{"compound": "hydrogen-covered silicon (001)-2×1 surface with a single subsurface phosphorus atom immediately under the reacting site", "system": "reaction Si3H8(g) + H* → SiH3* + Si2H6(g) (exchange with a surface group; the molecule's Si atom gives one of its own H atoms to the leaving group, and takes the surface's) at a surface Si atom, 2.36 nm² cell", "method": "r2SCAN+rVV10", "zero-point correction to the adsorption energy before reaction [eV]": 0.04}
{"compound": "hydrogen-terminated Si(001)-2×1 surface with SB steps in the rebonded configuration", "system": "reaction Cl(g) + H* → HCl(g) (abstraction by a radical) at a surface Si atom that is rebonded to a step, 4.73 nm² cell", "method": "r2SCAN+rVV10", "remark": "an electron probably moves on adsorption; the surface has already gained unpaired spins", "zero-point correction to the adsorption energy before reaction [eV]": 0.02}
{"compound": "F-covered monoclinic HfO2(-111), 18.3 F atoms/nm²", "system": "ligand transfer F* + GaCl3 → Cl* + GaFCl2, which hands Cl to a top Hf atom (originally bonded to 5 F and 3 O), 1.31 nm² cell", "method": "r2SCAN+rVV10", "remark": "the starting site has a lower form; the surface is metastable, as it has a lower form", "zero-point correction to the adsorption energy before reaction [eV]": 0.03}
{"compound": "Cl-terminated Si(001)-(2×1)", "system": "reaction SiH4(g) + Cl* → SiH3* + HCl(g) (exchange with a surface group; the two bonds swap partners) at a surface Ge atom next to Ge, 2.36 nm² cell", "method": "r2SCAN+rVV10", "zero-point correction to the adsorption energy before reaction [eV]": 0.03}
{"compound": "α-cristobalite SiO2(101) with 4.9 single silanols per nm²", "system": "reaction O-H* + Hf(OiPr)4 → O-Hf(OiPr)3* + iPrOH (first ligand exchange), 1.63 nm² cell", "method": "r2SCAN+rVV10", "zero-point correction to the adsorption energy before reaction [eV]": 0.01, "zero-point correction to the reaction energy (from the separated reactants to the separated products) [eV]": 0.03}
{"compound": "Si(111), with one H on each top Si atom", "system": "etch step (*Si)3Si• + CCl4(g) → (*Si)3SiCl + CCl3(g) (the dangling bond taking Cl from CCl4), 1.15 nm² cell", "method": "r2SCAN+rVV10", "zero-point correction to the adsorption energy before reaction [eV]": 0.01, "zero-point correction to the reaction energy (from the separated reactants to the separated products) [eV]": -0.01}
{"compound": "hydroxylated monoclinic ZrO2(001), with 7.5 bridging OH per nm²", "system": "etch step *Zr + *OH + HCl(g) → *Zr-Cl + H2O(g) (HCl turning OH into H2O), 1.07 nm² cell", "method": "r2SCAN+rVV10", "zero-point correction to the adsorption energy before reaction [eV]": 0.05, "zero-point correction to the reaction energy (from the separated reactants to the separated products) [eV]": 0.05}
{"compound": "clean AlN(10-10)", "system": "etch step *AlCl2 + Cl2(g) → *AlCl2-Cl + Cl (on 1 Al and 1 N) (Cl2 splitting its Cl-Cl bond; once the site has reacted with 2 Cl2), 0.93 nm² cell", "method": "r2SCAN+rVV10", "zero-point correction to the adsorption energy before reaction [eV]": 0.03}
{"compound": "fluorinated α-Al2O3(0001), θ(F) = 10.2 nm⁻²", "system": "ligand transfer F* + HCl → Cl* + HF, which hands Cl to a top Al atom (originally bonded to 2 O and 2 F), 1.37 nm² cell", "method": "r2SCAN+rVV10", "remark": "the starting site has a lower form", "zero-point correction to the adsorption energy before reaction [eV]": 0.08, "zero-point correction to the reaction energy (from the separated reactants to the separated products) [eV]": 0.04}
{"compound": "LaF3(0001) surface", "system": "ligand transfer F* + Hacac → acac* + HF, which hands acac to a top La atom (originally bonded to 9 F), 1.33 nm² cell", "method": "r2SCAN+rVV10", "zero-point correction to the adsorption energy before reaction [eV]": 0.06}
{"compound": "clean (110) surface of Nb", "system": "reaction MoCl5 → MoCl4* + Cl* (dissociative adsorption), 1.23 nm² cell", "method": "r2SCAN+rVV10", "zero-point correction to the adsorption energy before reaction [eV]": 0.03}
{"compound": "clean (110) surface of W", "system": "reaction SiMe3(NMe2) → SiMe3* + NMe2* (dissociative adsorption), 1.13 nm² cell", "method": "r2SCAN+rVV10", "zero-point correction to the adsorption energy before reaction [eV]": -0.02, "zero-point correction to the reaction energy (from the separated reactants to the product) [eV]": -0.07}
{"compound": "InF3(01-12) surface", "system": "ligand transfer F* + Sn(acac)2 → acac* + SnF(acac), which hands acac to a top In atom (originally bonded to 6 F), 1.17 nm² cell", "method": "r2SCAN+rVV10", "remark": "crowded by its periodic images", "zero-point correction to the adsorption energy before reaction [eV]": 0}
{"compound": "SnF4(001) surface", "system": "ligand transfer F* + Si(CH3)4 → CH3* + SiF(CH3)3, which hands CH3 to a top Sn atom (originally bonded to 6 F), 1.65 nm² cell", "method": "r2SCAN+rVV10", "zero-point correction to the adsorption energy before reaction [eV]": 0, "zero-point correction to the reaction energy (from the separated reactants to the separated products) [eV]": 0.01}
{"compound": "GaF3(01-12) surface at its five-coordinated site", "system": "ligand transfer F* + AlCl(CH3)2 → Cl* + AlF(CH3)2, which hands Cl to a top Ga atom (originally bonded to 5 F), 2.01 nm² cell", "method": "r2SCAN+rVV10", "zero-point correction to the adsorption energy before reaction [eV]": 0.05}
{"compound": "4H-SiC(000-1) covered by adsorbed hydrogen", "system": "reaction SiH4(g) + H* → SiH3* + H2(g) (exchange with a surface group; the molecule's Si atom gives one of its own H atoms to the leaving group, and takes the surface's) at a surface C atom, 0.98 nm² cell", "method": "r2SCAN+rVV10", "zero-point correction to the adsorption energy before reaction [eV]": 0.02, "zero-point correction to the reaction energy (from the separated reactants to the separated products) [eV]": -0.15}